Relaxed structures from a DFT study of C on N's site next to Sc on Al's site in AlN (P63mc)

They can include metastable forms and reference structures, such as a clean host or a free molecule. Learned potentials proposed many of the starting structures, and made any amorphous part.

A periodic cell (Al149CN149Sc, net moment 1 μB), relaxed in HSE06:
300
Lattice="15.5237 0 0 -7.7618 13.4439 0 0 0 14.9044" pbc="T T T"
Al 6.224 1.794 0
Al 9.299 1.794 0
Al 4.66 4.484 0.001
Al 7.761 4.484 0
Al 10.862 4.484 0.001
Al -3.114 7.182 0
Al 3.113 7.182 0
Al 6.211 7.169 0
Al 9.311 7.169 0
Al -4.651 9.845 0
Al 4.65 9.845 0
Al 7.761 9.855 0.001
N 3.152 1.79 1.896
N 6.222 1.795 1.898
N 9.3 1.795 1.898
N 12.371 1.79 1.896
N -1.574 4.524 1.896
N 1.573 4.524 1.896
N 4.659 4.483 1.899
N 7.761 4.484 1.898
N 10.863 4.483 1.899
N -3.114 7.181 1.898
N -0.001 7.179 1.898
N 3.113 7.181 1.898
N 6.211 7.169 1.898
N 9.312 7.169 1.898
N -4.653 9.846 1.898
N 4.652 9.846 1.898
N -1.553 9.859 1.898
N 1.552 9.859 1.898
N 7.761 9.856 1.899
N -6.184 12.508 1.896
N -3.098 12.544 1.898
N -0.001 12.548 1.898
N 3.097 12.544 1.898
N 6.183 12.508 1.896
C -0.001 1.793 2.099
Al 1.646 0.842 2.504
Al 13.877 0.842 2.504
Al 4.685 0.892 2.488
Al 7.761 0.895 2.488
Al 10.837 0.892 2.488
Al 3.104 3.585 2.483
Al 6.211 3.586 2.484
Al 9.312 3.586 2.484
Al 12.418 3.585 2.483
Al -0.001 3.694 2.504
Al -1.563 6.301 2.488
Al 1.562 6.301 2.488
Al 4.659 6.275 2.484
Al 7.761 6.274 2.484
Al 10.864 6.275 2.484
Al -3.104 8.964 2.488
Al -0.001 8.968 2.484
Al 3.103 8.964 2.488
Al 6.209 8.96 2.484
Al 9.314 8.96 2.484
Al -4.64 11.629 2.488
Al -1.548 11.649 2.484
Al 1.547 11.649 2.484
Al 4.638 11.629 2.488
Al 7.761 11.651 2.483
N 1.574 0.884 4.402
N 4.664 0.894 4.386
N 7.761 0.895 4.385
N 10.858 0.894 4.386
N 13.948 0.884 4.402
N -0.001 3.611 4.402
N 3.104 3.585 4.384
N 6.21 3.585 4.382
N 9.313 3.585 4.382
N 12.419 3.585 4.384
N -1.555 6.282 4.386
N 1.554 6.282 4.386
N 4.657 6.275 4.382
N 7.761 6.274 4.382
N 10.866 6.275 4.382
N -3.104 8.964 4.385
N -0.001 8.965 4.383
N 3.103 8.964 4.385
N 6.208 8.962 4.382
N 9.314 8.962 4.382
N -4.652 11.646 4.386
N 4.651 11.646 4.386
N -1.551 11.65 4.383
N 1.55 11.65 4.383
N 7.761 11.652 4.384
Al -0.001 1.793 4.937
Al 3.116 1.795 4.979
Al 6.213 1.794 4.972
Al 9.31 1.794 4.972
Al 12.407 1.795 4.979
Al -1.561 4.49 4.979
Al 1.56 4.49 4.979
Al 4.658 4.482 4.967
Al 7.761 4.482 4.968
Al 10.864 4.482 4.967
Al -3.108 7.173 4.972
Al -0.001 7.174 4.971
Al 3.107 7.173 4.972
Al 6.21 7.17 4.968
Al 9.313 7.17 4.968
Al -4.657 9.855 4.972
Al -1.552 9.859 4.97
Al 1.551 9.859 4.97
Al 4.656 9.855 4.972
Al 7.761 9.857 4.967
Al -6.206 12.536 4.979
Al -3.102 12.546 4.971
Al -0.001 12.547 4.97
Al 3.101 12.546 4.971
Al 6.205 12.536 4.979
N -0.001 1.793 6.851
N 3.107 1.793 6.874
N 6.21 1.794 6.868
N 9.312 1.794 6.868
N 12.416 1.793 6.874
N -1.555 4.483 6.874
N 1.554 4.483 6.874
N 4.658 4.482 6.864
N 7.761 4.482 6.866
N 10.864 4.482 6.864
N -3.107 7.171 6.868
N -0.001 7.172 6.867
N 3.106 7.171 6.868
N 6.209 7.17 6.866
N 9.313 7.17 6.866
N -4.658 9.857 6.868
N -1.553 9.859 6.867
N 1.552 9.859 6.867
N 4.657 9.857 6.868
N 7.761 9.857 6.864
N -6.21 12.545 6.874
N -3.104 12.547 6.867
N -0.001 12.548 6.867
N 3.103 12.547 6.867
N 6.208 12.545 6.874
Al 1.548 0.899 7.451
Al 4.659 0.895 7.453
Al 7.761 0.896 7.453
Al 10.863 0.895 7.453
Al 13.975 0.899 7.451
Al -0.001 3.581 7.451
Al 3.108 3.587 7.454
Al 6.21 3.586 7.452
Al 9.313 3.586 7.452
Al 12.415 3.587 7.454
Al -1.553 6.277 7.453
Al 1.552 6.277 7.453
Al 4.658 6.274 7.452
Al 7.761 6.274 7.452
Al 10.865 6.274 7.452
Al -3.105 8.963 7.453
Al -0.001 8.964 7.453
Al 3.104 8.963 7.453
Al 6.21 8.962 7.452
Al 9.313 8.962 7.452
Al -4.655 11.65 7.453
Al 4.654 11.65 7.453
Al 7.761 11.647 7.454
Al -1.552 11.651 7.453
Al 1.551 11.651 7.453
N 4.659 0.895 9.348
N 7.761 0.896 9.348
N 10.863 0.895 9.348
N 3.108 3.587 9.347
N 6.209 3.586 9.349
N 9.313 3.586 9.349
N 12.415 3.587 9.347
N -1.553 6.277 9.348
N 1.552 6.277 9.348
N 4.658 6.274 9.349
N 7.761 6.274 9.349
N 10.865 6.274 9.349
N -3.105 8.963 9.348
N -0.001 8.964 9.349
N 3.103 8.963 9.348
N 6.209 8.962 9.349
N 9.313 8.962 9.349
N -4.655 11.65 9.348
N 4.654 11.65 9.348
N 7.761 11.647 9.347
N -1.552 11.651 9.349
N 1.551 11.651 9.349
N 1.548 0.899 9.357
N 13.975 0.899 9.357
N -0.001 3.581 9.357
Al 3.109 1.795 9.929
Al 6.211 1.794 9.934
Al 9.312 1.794 9.934
Al 12.413 1.795 9.929
Al -1.558 4.485 9.929
Al 1.556 4.485 9.929
Al 4.659 4.483 9.937
Al 7.761 4.482 9.936
Al 10.864 4.483 9.937
Al -3.107 7.171 9.934
Al -0.001 7.172 9.935
Al 3.106 7.171 9.934
Al 6.209 7.17 9.936
Al 9.313 7.17 9.936
Al -4.658 9.857 9.934
Al -1.553 9.859 9.935
Al 1.552 9.859 9.935
Al 4.656 9.857 9.934
Al 7.761 9.857 9.937
Al -6.209 12.542 9.929
Al -3.104 12.547 9.935
Al -0.001 12.548 9.935
Al 3.103 12.547 9.935
Al 6.208 12.542 9.929
Al -0.001 1.793 9.959
N 3.118 1.797 11.822
N 6.213 1.795 11.829
N 9.309 1.795 11.829
N 12.405 1.797 11.822
N -1.564 4.491 11.822
N 1.563 4.491 11.822
N 4.659 4.483 11.835
N 7.761 4.483 11.833
N 10.863 4.483 11.835
N -3.11 7.173 11.829
N -0.001 7.172 11.832
N 3.108 7.173 11.829
N 6.21 7.17 11.833
N 9.313 7.17 11.833
N -4.658 9.854 11.829
N -1.553 9.859 11.832
N 1.552 9.859 11.832
N 4.656 9.854 11.829
N 7.761 9.856 11.835
N -6.207 12.534 11.822
N -3.103 12.547 11.832
N -0.001 12.548 11.832
N 3.102 12.547 11.832
N 6.206 12.534 11.822
N -0.001 1.793 11.888
Al 1.586 0.876 12.405
Al 4.667 0.895 12.416
Al 7.761 0.896 12.417
Al 10.856 0.895 12.416
Al 13.936 0.877 12.405
Al -0.001 3.625 12.405
Al 3.106 3.586 12.417
Al 6.21 3.585 12.419
Al 9.312 3.585 12.419
Al 12.416 3.586 12.417
Al -1.557 6.283 12.416
Al 1.556 6.283 12.416
Al 4.657 6.275 12.419
Al 7.761 6.274 12.419
Al 10.865 6.275 12.419
Al -3.105 8.963 12.417
Al -0.001 8.965 12.419
Al 3.104 8.963 12.417
Al 6.208 8.961 12.419
Al 9.314 8.961 12.419
Al -4.652 11.643 12.416
Al 4.651 11.643 12.416
Al 7.761 11.649 12.417
Al -1.551 11.65 12.419
Al 1.55 11.65 12.419
N 1.684 0.82 14.282
N 13.839 0.82 14.282
N 4.694 0.89 14.312
N 7.761 0.894 14.314
N 10.829 0.89 14.312
N 3.104 3.585 14.32
N 6.211 3.586 14.318
N 9.311 3.586 14.318
N 12.419 3.585 14.32
N -0.001 3.737 14.282
N -1.566 6.309 14.312
N 1.565 6.309 14.312
N 4.659 6.275 14.318
N 7.761 6.274 14.317
N 10.864 6.275 14.318
N -3.103 8.964 14.314
N -0.001 8.969 14.316
N 3.102 8.964 14.314
N 6.209 8.96 14.318
N 9.314 8.96 14.318
N -4.634 11.622 14.312
N -1.547 11.648 14.316
N 1.546 11.648 14.316
N 4.633 11.622 14.312
N 7.761 11.652 14.32
Sc -0.001 1.793 14.891
Al 3.156 1.784 14.902
Al 12.366 1.784 14.903
Al -1.571 4.531 14.903
Al 1.57 4.531 14.902
Al -0.001 7.181 14.9
Al -1.553 9.859 14.902
Al 1.551 9.859 14.902
Al -6.176 12.507 14.902
Al -3.096 12.542 14.9
Al -0.001 12.547 14.902
Al 3.095 12.542 14.9
Al 6.175 12.507 14.903

A periodic cell (Al149CN149Sc, charge -1), relaxed in HSE06:
300
Lattice="15.5237 0 0 -7.7618 13.4439 0 0 0 14.9044" pbc="T T T"
Al 3.145 1.778 0.008
Al 6.221 1.793 0.005
Al 9.301 1.793 0.005
Al 12.377 1.778 0.008
Al -1.561 4.524 0.008
Al 1.56 4.524 0.008
Al 4.654 4.48 0.003
Al 7.761 4.483 0.003
Al 10.869 4.48 0.003
Al -3.112 7.181 0.005
Al 3.111 7.181 0.005
Al 6.21 7.169 0.003
Al 9.312 7.169 0.003
Al -4.652 9.848 0.005
Al 4.651 9.848 0.005
Al -1.553 9.859 0
Al 1.552 9.859 0
Al 7.761 9.862 0.004
Al -6.177 12.519 0.008
Al -0.001 12.548 0
Al 6.176 12.519 0.008
N 3.15 1.787 1.902
N 6.221 1.793 1.902
N 9.301 1.793 1.902
N 12.372 1.787 1.902
N -1.572 4.524 1.902
N 1.57 4.524 1.902
N 4.658 4.482 1.901
N 7.761 4.483 1.9
N 10.864 4.482 1.901
N -3.112 7.181 1.902
N -0.001 7.18 1.9
N 3.111 7.181 1.902
N 6.21 7.169 1.9
N 9.312 7.169 1.9
N -4.652 9.848 1.902
N 4.651 9.847 1.902
N -1.553 9.859 1.9
N 1.551 9.859 1.9
N 7.761 9.857 1.901
N -6.183 12.51 1.902
N -3.096 12.542 1.9
N -0.001 12.547 1.9
N 3.095 12.542 1.9
N 6.182 12.51 1.902
C -0.001 1.793 1.989
Al 1.574 0.884 2.497
Al 4.673 0.893 2.491
Al 7.761 0.895 2.489
Al 10.849 0.893 2.491
Al 13.949 0.884 2.497
Al -0.001 3.61 2.497
Al 3.093 3.579 2.481
Al 6.208 3.585 2.485
Al 9.315 3.585 2.485
Al 12.429 3.579 2.482
Al -1.558 6.29 2.491
Al 1.557 6.29 2.491
Al 4.656 6.273 2.485
Al 7.761 6.274 2.485
Al 10.867 6.273 2.485
Al -3.104 8.963 2.489
Al -0.001 8.966 2.485
Al 3.103 8.963 2.489
Al 6.209 8.964 2.485
Al 9.313 8.964 2.485
Al -4.646 11.639 2.491
Al -1.55 11.65 2.485
Al 1.549 11.65 2.485
Al 4.645 11.639 2.491
Al 7.761 11.664 2.482
N 1.596 0.871 4.417
N 4.671 0.893 4.39
N 7.761 0.894 4.387
N 10.851 0.893 4.39
N 13.927 0.871 4.417
N -0.001 3.636 4.417
N 3.105 3.585 4.387
N 6.211 3.585 4.384
N 9.312 3.585 4.384
N 12.418 3.585 4.387
N -1.557 6.288 4.39
N 1.556 6.288 4.39
N 4.658 6.275 4.384
N 7.761 6.274 4.384
N 10.865 6.275 4.384
N -3.104 8.964 4.387
N -0.001 8.966 4.384
N 3.102 8.964 4.387
N 6.208 8.961 4.384
N 9.314 8.961 4.384
N -4.648 11.64 4.39
N -1.55 11.65 4.384
N 1.548 11.65 4.384
N 4.646 11.64 4.39
N 7.761 11.651 4.387
Al -0.001 1.793 4.858
Al 3.114 1.79 4.975
Al 6.213 1.793 4.971
Al 9.31 1.793 4.971
Al 12.409 1.79 4.975
Al -1.555 4.491 4.975
Al 1.554 4.491 4.975
Al 4.655 4.481 4.964
Al 7.761 4.482 4.968
Al 10.867 4.481 4.964
Al -3.108 7.173 4.971
Al -0.001 7.173 4.97
Al 3.107 7.173 4.971
Al 6.209 7.17 4.968
Al 9.313 7.17 4.968
Al -4.656 9.855 4.971
Al -1.552 9.859 4.97
Al 1.551 9.859 4.97
Al 4.655 9.855 4.971
Al 7.761 9.86 4.964
Al -6.203 12.541 4.975
Al -3.103 12.546 4.97
Al -0.001 12.547 4.97
Al 3.101 12.546 4.97
Al 6.202 12.541 4.975
N -0.001 1.793 6.822
N 3.113 1.796 6.875
N 6.212 1.794 6.868
N 9.31 1.794 6.868
N 12.409 1.796 6.875
N -1.56 4.488 6.875
N 1.559 4.488 6.875
N 4.661 4.484 6.863
N 7.761 4.483 6.867
N 10.861 4.484 6.863
N -3.109 7.172 6.868
N -0.001 7.174 6.867
N 3.107 7.172 6.868
N 6.21 7.169 6.867
N 9.313 7.169 6.867
N -4.658 9.855 6.868
N -1.553 9.859 6.868
N 1.551 9.859 6.868
N 4.656 9.855 6.868
N 7.761 9.853 6.863
N -6.208 12.538 6.875
N -3.102 12.546 6.867
N -0.001 12.547 6.868
N 3.101 12.546 6.867
N 6.207 12.538 6.875
Al 1.542 0.902 7.427
Al 13.981 0.902 7.427
Al -0.001 3.574 7.427
Al 3.109 3.588 7.447
Al 12.414 3.588 7.447
Al 7.761 11.646 7.447
Al 4.659 0.895 7.45
Al 7.761 0.896 7.453
Al 10.863 0.895 7.45
Al 6.209 3.586 7.452
Al 9.313 3.586 7.452
Al -1.554 6.277 7.45
Al 1.552 6.277 7.45
Al 4.658 6.274 7.452
Al 7.761 6.274 7.453
Al 10.865 6.274 7.452
Al -3.106 8.963 7.453
Al -0.001 8.963 7.454
Al 3.104 8.963 7.453
Al 6.21 8.962 7.452
Al 9.313 8.962 7.452
Al -4.656 11.649 7.45
Al 4.654 11.649 7.45
Al -1.553 11.651 7.454
Al 1.551 11.651 7.454
N 1.548 0.898 9.342
N 4.662 0.893 9.345
N 7.761 0.895 9.35
N 10.86 0.893 9.345
N 13.974 0.898 9.342
N -0.001 3.581 9.342
N 3.111 3.589 9.341
N 6.21 3.586 9.349
N 9.312 3.586 9.349
N 12.412 3.589 9.341
N -1.553 6.28 9.345
N 1.552 6.28 9.345
N 4.658 6.274 9.35
N 10.864 6.274 9.349
N -3.105 8.963 9.35
N 3.103 8.963 9.35
N 6.209 8.961 9.35
N 9.313 8.961 9.35
N -4.652 11.648 9.345
N 4.651 11.648 9.345
N 7.761 11.644 9.341
N 7.761 6.274 9.351
N -0.001 8.964 9.351
N -1.552 11.651 9.351
N 1.55 11.651 9.351
Al -0.001 1.793 9.945
Al 3.108 1.795 9.917
Al 6.21 1.793 9.935
Al 9.313 1.793 9.935
Al 12.415 1.795 9.917
Al -1.557 4.483 9.917
Al 1.556 4.483 9.917
Al 4.657 4.482 9.937
Al 7.761 4.481 9.938
Al 10.865 4.482 9.937
Al -3.106 7.171 9.935
Al -0.001 7.171 9.935
Al 3.105 7.17 9.935
Al 6.209 7.17 9.938
Al 9.314 7.17 9.938
Al -4.658 9.858 9.935
Al -1.553 9.859 9.937
Al 1.552 9.859 9.937
Al 4.656 9.858 9.935
Al 7.761 9.858 9.937
Al -6.21 12.543 9.917
Al -3.105 12.547 9.935
Al -0.001 12.548 9.937
Al 3.104 12.547 9.935
Al 6.209 12.543 9.917
N 3.122 1.799 11.807
N 6.213 1.795 11.83
N 9.309 1.795 11.83
N 12.401 1.799 11.807
N -1.568 4.493 11.807
N 1.567 4.493 11.807
N 4.659 4.483 11.835
N 7.761 4.482 11.835
N 10.863 4.483 11.835
N -3.11 7.173 11.83
N -0.001 7.171 11.832
N 3.108 7.173 11.83
N 6.21 7.17 11.835
N 9.313 7.17 11.835
N -4.657 9.854 11.83
N -1.553 9.859 11.834
N 1.552 9.859 11.834
N 4.656 9.854 11.83
N 7.761 9.855 11.835
N -6.207 12.529 11.807
N -3.104 12.547 11.832
N -0.001 12.548 11.834
N 3.103 12.547 11.832
N 6.206 12.529 11.807
N -0.001 1.793 11.871
Al 1.591 0.874 12.392
Al 4.662 0.898 12.419
Al 7.761 0.897 12.421
Al 10.86 0.898 12.419
Al 13.932 0.874 12.392
Al -0.001 3.63 12.392
Al 3.102 3.584 12.416
Al 6.209 3.585 12.422
Al 9.313 3.585 12.422
Al 12.42 3.584 12.416
Al -1.557 6.278 12.419
Al 1.556 6.278 12.419
Al 4.656 6.274 12.422
Al 7.761 6.274 12.422
Al 10.866 6.274 12.422
Al -3.106 8.962 12.421
Al -0.001 8.963 12.422
Al 3.105 8.962 12.421
Al 6.209 8.963 12.422
Al 9.314 8.963 12.422
Al -4.656 11.646 12.419
Al 4.655 11.646 12.419
Al -1.553 11.651 12.422
Al 1.552 11.651 12.422
Al 7.761 11.654 12.416
N 1.712 0.804 14.251
N 13.811 0.804 14.251
N 4.696 0.892 14.313
N 7.761 0.895 14.316
N 10.826 0.892 14.313
N 3.101 3.583 14.317
N 6.211 3.587 14.32
N 9.312 3.587 14.32
N 12.421 3.583 14.317
N -0.001 3.77 14.251
N -1.569 6.31 14.313
N 1.568 6.31 14.313
N 4.659 6.275 14.32
N 7.761 6.274 14.319
N 10.864 6.275 14.32
N -3.104 8.963 14.316
N -0.001 8.969 14.318
N 3.103 8.963 14.316
N 6.209 8.96 14.32
N 9.313 8.96 14.32
N -4.634 11.619 14.313
N -1.548 11.648 14.318
N 1.546 11.648 14.318
N 4.633 11.619 14.313
N 7.761 11.655 14.317
Sc 0 1.793 14.831
Al -0.001 7.176 14.903
Al -3.1 12.545 14.903
Al 3.099 12.545 14.903

A periodic cell (Al149CN149Sc, net moment 1 μB), relaxed in DD-r2SCAN (23.6% exact exchange):
300
Lattice="15.468 0 0 -7.734 13.3956 0 0 0 14.8518" pbc="T T T"
Al 3.145 1.777 -0.001
Al 6.201 1.788 0.001
Al 9.264 1.788 0.001
Al 12.32 1.777 -0.001
Al -1.567 4.516 -0.001
Al 1.564 4.516 -0.001
Al 4.643 4.468 0.001
Al 7.733 4.468 0.001
Al 10.822 4.468 0.001
Al 6.188 7.143 0.001
Al 9.277 7.143 0.001
Al -3.104 7.157 0.001
Al 3.101 7.157 0.001
Al -4.635 9.81 0.001
Al 4.633 9.81 0.001
Al 7.733 9.819 0.001
Al -6.154 12.462 -0.001
Al 6.152 12.462 -0.001
N 3.139 1.783 1.89
N 6.199 1.789 1.892
N 9.266 1.789 1.892
N 12.326 1.783 1.89
N -1.569 4.508 1.89
N 1.566 4.508 1.89
N 4.642 4.467 1.893
N 7.733 4.468 1.892
N 10.823 4.467 1.893
N 6.188 7.143 1.892
N 9.278 7.143 1.892
N -3.104 7.155 1.892
N -0.001 7.153 1.892
N 3.101 7.155 1.892
N -4.637 9.811 1.892
N -1.548 9.824 1.892
N 1.546 9.824 1.892
N 4.634 9.811 1.892
N 7.733 9.82 1.893
N -6.162 12.463 1.89
N -3.087 12.498 1.892
N -0.001 12.503 1.892
N 3.085 12.498 1.892
N 6.16 12.463 1.89
C -0.001 1.786 2.085
Al 1.639 0.839 2.496
Al 13.826 0.839 2.496
Al 4.667 0.889 2.48
Al 7.733 0.892 2.48
Al 10.798 0.889 2.48
Al 3.093 3.573 2.475
Al 6.188 3.574 2.476
Al 9.277 3.574 2.476
Al 12.373 3.573 2.475
Al -0.001 3.681 2.496
Al -1.559 6.278 2.48
Al 1.556 6.278 2.48
Al 4.641 6.253 2.476
Al 7.733 6.251 2.476
Al 10.824 6.253 2.476
Al -3.094 8.931 2.48
Al -0.001 8.936 2.476
Al 3.091 8.931 2.48
Al 6.186 8.928 2.476
Al 9.279 8.928 2.476
Al -4.624 11.587 2.48
Al -1.544 11.607 2.476
Al 1.541 11.607 2.476
Al 4.621 11.587 2.48
Al 7.733 11.609 2.475
N 1.567 0.881 4.387
N 4.647 0.891 4.371
N 7.733 0.892 4.37
N 10.819 0.891 4.371
N 13.898 0.881 4.387
N -0.001 3.597 4.387
N 3.092 3.572 4.369
N 6.187 3.572 4.367
N 9.278 3.572 4.367
N 12.374 3.572 4.369
N -1.55 6.259 4.371
N 1.548 6.259 4.371
N 4.639 6.252 4.367
N 7.733 6.251 4.367
N 10.826 6.252 4.367
N -3.094 8.931 4.37
N -0.001 8.933 4.367
N 3.091 8.931 4.37
N 6.185 8.93 4.367
N 9.28 8.93 4.367
N -4.636 11.604 4.371
N -1.546 11.609 4.367
N 1.544 11.609 4.367
N 4.634 11.604 4.371
N 7.733 11.61 4.369
Al -0.001 1.786 4.923
Al 4.641 4.466 4.95
Al 10.825 4.466 4.95
Al 7.733 9.822 4.95
Al 3.103 1.788 4.962
Al 6.19 1.787 4.954
Al 9.276 1.787 4.954
Al 12.362 1.788 4.962
Al -1.556 4.474 4.962
Al 1.553 4.474 4.962
Al 7.733 4.466 4.951
Al -3.098 7.147 4.955
Al -0.001 7.148 4.954
Al 3.095 7.147 4.955
Al 6.187 7.144 4.951
Al 9.279 7.144 4.951
Al -4.641 9.82 4.954
Al -1.547 9.824 4.953
Al 1.545 9.824 4.953
Al 4.638 9.82 4.954
Al -6.185 12.492 4.962
Al -3.092 12.501 4.954
Al -0.001 12.502 4.953
Al 3.089 12.501 4.954
Al 6.182 12.492 4.962
N -0.001 1.786 6.829
N 6.187 1.787 6.844
N 9.278 1.787 6.844
N 4.641 4.466 6.84
N 7.733 4.466 6.842
N 10.825 4.466 6.84
N -3.096 7.145 6.844
N -0.001 7.146 6.843
N 3.094 7.145 6.844
N 6.186 7.144 6.842
N 9.279 7.144 6.842
N -4.642 9.822 6.844
N -1.548 9.824 6.843
N 1.545 9.824 6.843
N 4.639 9.822 6.844
N 7.733 9.822 6.84
N -3.094 12.502 6.843
N -0.001 12.503 6.843
N 3.091 12.502 6.843
N 3.095 1.787 6.85
N 12.37 1.787 6.85
N -1.55 4.467 6.85
N 1.547 4.467 6.85
N -6.188 12.5 6.85
N 6.185 12.5 6.85
Al 1.542 0.895 7.426
Al 4.642 0.892 7.427
Al 7.733 0.893 7.427
Al 10.823 0.892 7.427
Al 13.924 0.895 7.426
Al -0.001 3.568 7.426
Al 3.096 3.574 7.428
Al 6.186 3.573 7.426
Al 9.279 3.574 7.426
Al 12.369 3.574 7.428
Al -1.549 6.255 7.427
Al 1.546 6.255 7.427
Al 4.64 6.251 7.426
Al 7.733 6.251 7.426
Al 10.825 6.251 7.426
Al -3.095 8.931 7.427
Al -0.001 8.932 7.427
Al 3.092 8.931 7.427
Al 6.186 8.929 7.426
Al 9.279 8.929 7.426
Al -4.639 11.608 7.427
Al -1.547 11.609 7.427
Al 1.544 11.609 7.427
Al 4.636 11.608 7.427
Al 7.733 11.606 7.428
N 1.542 0.896 9.326
N 4.642 0.892 9.315
N 7.733 0.892 9.316
N 10.823 0.892 9.315
N 13.924 0.896 9.326
N -0.001 3.568 9.326
N 3.096 3.575 9.315
N 6.186 3.573 9.316
N 9.279 3.573 9.316
N 12.369 3.575 9.315
N -1.548 6.255 9.315
N 1.546 6.255 9.315
N 4.64 6.251 9.316
N 7.733 6.251 9.317
N 10.825 6.251 9.316
N -3.094 8.931 9.316
N -0.001 8.932 9.317
N 3.092 8.931 9.316
N 6.186 8.93 9.316
N 9.279 8.93 9.316
N -4.639 11.608 9.315
N -1.547 11.609 9.317
N 1.544 11.609 9.317
N 4.636 11.608 9.315
N 7.733 11.605 9.315
Al -0.001 1.786 9.926
Al 3.098 1.789 9.894
Al 6.188 1.787 9.899
Al 9.278 1.787 9.899
Al 12.367 1.789 9.894
Al -1.553 4.469 9.894
Al 1.55 4.469 9.894
Al 4.641 4.467 9.902
Al 7.733 4.466 9.901
Al 10.824 4.467 9.902
Al -3.097 7.146 9.899
Al -0.001 7.146 9.9
Al 3.094 7.146 9.899
Al 6.186 7.144 9.901
Al 9.279 7.144 9.901
Al -4.642 9.822 9.899
Al -1.548 9.824 9.901
Al 1.545 9.824 9.901
Al 4.639 9.822 9.899
Al 7.733 9.821 9.902
Al -6.188 12.497 9.894
Al -3.093 12.502 9.9
Al -0.001 12.503 9.901
Al 3.091 12.502 9.9
Al 6.185 12.497 9.894
N -0.001 1.786 11.85
N 3.107 1.791 11.78
N 6.19 1.789 11.787
N 9.275 1.789 11.787
N 12.359 1.791 11.78
N -1.559 4.475 11.78
N 1.557 4.475 11.78
N 4.642 4.467 11.793
N 7.733 4.467 11.792
N 10.823 4.467 11.793
N -3.099 7.147 11.787
N -0.001 7.147 11.79
N 3.097 7.147 11.787
N 6.187 7.144 11.792
N 9.278 7.144 11.792
N -4.642 9.818 11.788
N -1.548 9.824 11.791
N 1.546 9.824 11.79
N 4.639 9.818 11.787
N 7.733 9.82 11.793
N -6.186 12.488 11.78
N -3.093 12.502 11.79
N -0.001 12.503 11.791
N 3.09 12.502 11.79
N 6.183 12.488 11.78
Al 1.581 0.873 12.361
Al 4.649 0.892 12.373
Al 7.733 0.893 12.374
Al 10.816 0.892 12.373
Al 13.884 0.873 12.361
Al -0.001 3.614 12.361
Al 3.094 3.574 12.374
Al 6.187 3.573 12.376
Al 9.278 3.573 12.376
Al 12.371 3.574 12.374
Al -1.553 6.261 12.373
Al 1.55 6.261 12.373
Al 4.64 6.253 12.376
Al 7.733 6.251 12.376
Al 10.825 6.253 12.376
Al -3.095 8.931 12.374
Al -0.001 8.933 12.376
Al 3.092 8.931 12.374
Al 6.185 8.929 12.376
Al 9.28 8.929 12.376
Al -4.636 11.601 12.373
Al -1.546 11.609 12.376
Al 1.544 11.609 12.376
Al 4.633 11.601 12.373
Al 7.733 11.607 12.374
N 1.681 0.815 14.23
N 13.784 0.815 14.23
N -0.001 3.729 14.23
N 4.677 0.887 14.262
N 7.733 0.891 14.264
N 10.789 0.887 14.262
N 3.092 3.572 14.27
N 6.188 3.573 14.268
N 9.277 3.573 14.268
N 12.373 3.572 14.27
N -1.562 6.287 14.262
N 1.559 6.287 14.262
N 4.641 6.253 14.268
N 7.733 6.251 14.267
N 10.824 6.253 14.268
N -3.093 8.932 14.264
N -0.001 8.937 14.266
N 3.09 8.932 14.264
N 6.186 8.928 14.268
N 9.28 8.928 14.268
N -4.618 11.58 14.262
N -1.542 11.606 14.266
N 1.54 11.606 14.266
N 4.615 11.58 14.262
N 7.733 11.61 14.27
Sc -0.001 1.786 14.832
Al -0.001 7.155 14.848
Al -3.086 12.497 14.848
Al 3.083 12.497 14.848
Al -1.548 9.824 14.85
Al 1.545 9.824 14.85
Al -0.001 12.502 14.85
